Calculations on Mo(Nb) in Nb in Im3̄m with GGA-PBEsol (remark: this method makes the host too soft in shear; this method missed its lab check) yield a biaxial strain coefficient of the formation energy, (110) plane, tensile strain positive of 14 meV/% and a strain derivative of the defect formation energy under uniaxial tension along [100] of 9 meV/%.